DFT results

formula; case; functional; remark; result
amorphous In-Ga-Zn oxide (In:Ga:Zn = 1:2:1); "O atom (bonded to 2 In and 2 Ga; 2.62 Å from the defect) at interstitial H (charge -1; as H on metal; nearest metals Zn at 1.6 Å, In at 1.9 Å, Ga at 2.8 Å, In at 2.9 Å and In at 2.9 Å)"; LAK on r2SCAN geometries; "such values missed their lab check; a learned potential made the glass; usually not the lowest form at this charge; the sign means little, as η is near 1"; ¹⁷O QCC (C_Q) -2.75 MHz
non-crystalline InGaZnO4; "O atom (bonded to 1 Ga and 3 Zn; 2.92 Å from the defect) at an O vacancy holding one H (charge +1; as H on metal; the missing O was bonded to 3 In and 1 Zn; nearest metals Zn at 1.8 Å, In at 2.2 Å, In at 2.3 Å, In at 2.5 Å and Zn at 3.0 Å)"; DFT-r2SCAN; "such values missed their lab check; a learned potential made the glass; the sign means little, as η is near 1"; "¹⁷O QCC (C_Q) -1.70 MHz; quadrupole asymmetry parameter η 0.93"
In-Ga-Zn oxide (amorphous, 1:1:4 metal atomic ratio); O atom (bonded to 1 In and 3 Zn at 1.88 to 2.13 Å), defect-free, quenched sample 4; LAK on r2SCAN geometries; "such values missed their lab check; a learned potential made the glass"; ¹⁷O QCC (C_Q) -1.78 MHz
In-Ga-Zn oxide (amorphous, 2:1:1 metal atomic ratio); "O atom (bonded to 2 In and 1 Ga; 3.04 Å from the defect) at an O vacancy (charge 0; the missing O was bonded to 3 In and 1 Zn; nearest metals Zn at 1.7 Å, In at 1.8 Å, In at 2.2 Å, In at 2.6 Å and Zn at 3.5 Å)"; LAK on r2SCAN geometries; "such values missed their lab check; a learned potential made the glass"; ¹⁷O QCC (C_Q) 3.96 MHz
amorphous gallium zinc oxide with an atomic Ga:Zn ratio of 5:1; O atom (bonded to 1 Ga and 2 Zn at 1.82 to 2.01 Å), defect-free, quenched sample 1; r2SCAN with semicore states; "such values missed their lab check; a learned potential made the glass"; ¹⁷O QCC (C_Q) 6.26 MHz
In-Ga-Zn oxide (amorphous, 2:2:1 metal atomic ratio); "O atom (bonded to 1 In, 1 Ga and 1 Zn; 3.74 Å from the defect) at interstitial H (charge -1; as a hydroxyl; nearest metals Ga at 2.3 Å, In at 2.7 Å, Ga at 2.9 Å, In at 2.9 Å and Ga at 2.9 Å)"; LAK on r2SCAN geometries; "such values missed their lab check; a learned potential made the glass; metals trap two of the electrons, and in HSE06 such forms are almost never as stable as charge +1"; ¹⁷O QCC (C_Q) 5.03 MHz
In-Ga-Zn oxide (amorphous, 1:3:6 metal atomic ratio); "O atom (bonded to 1 In, 1 Ga and 1 Zn; 3.36 Å from the defect) at an O vacancy holding one H (charge -1; as H on metal; the missing O was bonded to 1 In, 2 Ga and 1 Zn; nearest metals Ga at 1.7 Å, Ga at 1.7 Å, Zn at 1.9 Å, In at 2.6 Å and Ga at 3.2 Å)"; HSE06 on r2SCAN geometries; "such values missed their lab check; a learned potential made the glass; metals trap two of the electrons, and in HSE06 such forms are almost never as stable as charge +1"; ¹⁷O QCC (C_Q) 5.49 MHz
amorphous indium zinc oxide with an atomic In:Zn ratio of 5:1; "O atom (bonded to 1 In and 2 Zn; 2.65 Å from the defect) at interstitial H (charge -1; as a hydroxyl; nearest metals Zn at 2.4 Å, Zn at 2.5 Å, In at 2.7 Å, In at 2.7 Å and In at 3.5 Å)"; DFT-r2SCAN; "such values missed their lab check; a learned potential made the glass; it may ionize in a larger cell; metals trap two of the electrons, and in HSE06 such forms are almost never as stable as charge +1; includes a lasting rearrangement of the glass"; "¹⁷O QCC (C_Q) 4.73 MHz; quadrupole asymmetry parameter η 0.73"